Simulation summary

Cu2CdSiSe4 (Ama2, No. 40) by SCAN+rVV10 (remark: doubtful: it includes the strain energy of another functional's geometry) -> formation energy -0.3 eV per atom
Lu2C (P-3m1, No. 164) by DFT-PBEsol -> formation energy -0.3 eV per atom
Co3NiCu2 (Amm2, No. 38) by DFT (LDA) (remark: doubtful: it includes the strain energy of another functional's geometry) -> formation energy 0.1 eV per atom
ordered Sr0.5Ca0.5PbSe2 (Imma, No. 74) by DFT (LDA) (remark: doubtful: it includes the strain energy of another functional's geometry) -> formation energy -1.4 eV per atom
Ga3Al5N7Sb (P3m1, No. 156) by DFT-HSE06 (remark: doubtful: it includes the strain energy of another functional's geometry) -> formation energy -0.9 eV per atom
InScGe2O7 (C2/m, No. 12), C2 ordering, 67% unlike pairs by DFT-HSE06 -> formation energy -2.2 eV per atom
AuPF6 (Fm-3m, No. 225) by DFT-r2SCAN -> formation energy -2.1 eV per atom
WGeSi2O8 (P3, No. 143) by r2SCAN+rVV10 (remark: doubtful: it includes the strain energy of another functional's geometry) -> formation energy -2.1 eV per atom
La4SbAs2Te (P2/m, No. 10) by DFT-HSE06 -> formation energy -1.8 eV per atom
CoPdSi (P4/nmm) by DFT-r2SCAN -> formation energy -0.5 eV per atom
Zr3TaSn2 (P-3m1, No. 164) by PET-OMat-S (machine-learned potential) -> formation energy -0.3 eV per atom
Fe5RhPt2 (P3m1, No. 156) by DFT-r2SCAN -> formation energy 0.0 eV per atom
Sc2GeSe4 (P1, No. 1), P1 ordering, 50% unlike pairs by DFT-HSE06 -> formation energy -1.4 eV per atom
Mg3SnSeTe3 (R3m, No. 160) by DFT-r2SCAN -> formation energy -0.9 eV per atom
Nb3Ru4Cu (I4/mmm, No. 139) by DFT-r2SCAN (remark: doubtful: it includes the strain energy of another functional's geometry) -> formation energy -0.3 eV per atom
Zn3PbTe4 (P-43m) by DFT-PBEsol -> formation energy -0.2 eV per atom
Ti3Ni4 (I4/mmm, No. 139) by DFT-PBEsol -> formation energy -0.4 eV per atom
LiIrPb2O6 (R3, No. 146) by DFT-PBEsol -> formation energy -1.1 eV per atom
MgBe3Po4 (P-43m, No. 215) by PET-MAD-S 1.6+D3(BJ) (machine-learned potential) -> formation energy -0.2 eV per atom
Sc5In2N7 (C2/m, No. 12), C2/m ordering, 48% unlike pairs by DFT-PBEsol -> formation energy -1.4 eV per atom
ZnNiN (P4/mmm, No. 123) by DFT-r2SCAN -> formation energy 0.2 eV per atom
LaCsSe2 (R-3m, No. 166) by DFT-HSE06 -> formation energy -2.0 eV per atom
Zr2AlC MAX phase (P63/mmc) by optB86b-vdW (remark: doubtful: it includes the strain energy of another functional's geometry) -> formation energy -0.7 eV per atom
Ga5NAs2Sb2 (R3m, No. 160) by DFT-HSE06 -> formation energy -0.1 eV per atom